Computed values

HSE06 run on 4H-silicon carbide, defect pair of a nitrogen dopant on a carbon site and an oxygen dopant on a carbon site, 4H polytype, charge 0, spin 1/2, on the hexagonal site of C and the quasi-cubic site of C, about Cs symmetry, nucleus: C with 4 Si at 1.86 to 1.89 Å, 4.46 Å from the atom with the most spin, mean of 2 alike (remark: this charge is never the stable one) finished: smallest-magnitude principal component of the carbon-13 HFC tensor = 14.9 MHz, intermediate-magnitude principal value of the ¹³C hyperfine tensor = 14.9 MHz, ¹³C hyperfine tensor eigenvalue with the largest absolute value = 17.0 MHz, part of the ¹³C hyperfine constant a_iso due to core-electron spin polarization = -0.28 MHz